Simulation summary

| compound | symmetry | case | method | remark | result |
|---|---|---|---|---|---|
| Ag3Bi3ZrS8 | R-3m | - | DFT-HSE06 | - | harmonic mean of the directional hole effective masses 0.254 m0 |
| CuAl$_{2}$AsSe$_{2}$ | F222, No. 22 | - | rSCAN | - | harmonic mean of the directional hole effective masses 0.440 m0 |
| CaPtH4 | Immm | - | DFT-r2SCAN | - | harmonic mean of the directional hole effective masses 0.743 m0 |
| Rb$_{3}$AuI$_{2}$ | I4/mmm, No. 139 | - | DFT-PBEsol | - | harmonic mean of the directional hole effective masses 1.805 m0; Hill shear modulus 5.17 GPa; VRH-averaged elastic modulus E 13.39 GPa; C$_{11}$ 17.70 GPa; C$_{12}$ 12.48 GPa |
| VSe$_{2}$H | R3m, No. 160 | - | DFT (LDA) | - | harmonic mean of the directional hole effective masses 2.887 m0 |
| K3NbO2SeS | Cm | - | rMS-RPBEl | - | harmonic mean of the directional hole effective masses 2.789 m0 |
| Ge$_{2}$HfTiO$_{6}$ | R3m, No. 160 | - | TM | - | harmonic mean of the directional hole effective masses 1.586 m0 |
| Mg$_{2}$Zn$_{3}$S$_{4}$O | C2, No. 5 | - | DFT-PBEsol | - | harmonic mean of the directional hole effective masses 0.518 m0; Hill shear modulus 28.21 GPa; VRH-averaged elastic modulus E 75.55 GPa; maximum zone-centre phonon frequency ω$_{max}$ of the modelled cell 504.4 1/cm; energy of mixing ΔE$_{mix}$ (reference states: Mg$_{2}$Zn$_{3}$O$_{5}$ and Mg$_{2}$Zn$_{3}$S$_{5}$, both in space group C2) 14.02 meV per atom; Voigt-Reuss-Hill Poisson ratio ν$_{VRH}$ 0.339 |
| SiP (silicon monophosphide) | R3m, No. 160 | nanosheet, 2 layers | DFT (LDA) | - | harmonic mean of the directional hole effective masses 3.631 m0 |
| Ag2GeS3 | P21/c | - | DFT-r2SCAN | doubtful | harmonic mean of the directional hole effective masses 1.329 m0 |
| C3NH5Br | P-1 | sheet, 1 layer | DFT-r2SCAN | doubtful | harmonic mean of the directional hole effective masses 3.036 m0 |
| CuSe$_{2}$Cl | P2$_{1}$/c, No. 14 | nanosheet, 1 layer | r²SCAN+D3(BJ)-ATM | - | harmonic mean of the directional hole effective masses 0.868 m0 |
| InGa$_{5}$Se$_{2}$S$_{4}$ | Cm, No. 8 | - | DFT (LDA) | - | harmonic mean of the directional hole effective masses 0.337 m0 |
| HfPt$_{4}$S$_{4}$Se$_{6}$ | Cm, No. 8 | - | EV93 | - | harmonic mean of the directional hole effective masses 0.857 m0 |
| Hf$_{3}$PtS$_{8}$ | P2/m, No. 10 | nanosheet, 1 layer | DFT-r2SCAN | - | harmonic mean of the directional hole effective masses 0.491 m0 |
| CsRbH$_{2}$Cl$_{4}$ | I422, No. 97 | - | DFT-r2SCAN | doubtful | harmonic mean of the directional hole effective masses 1.556 m0 |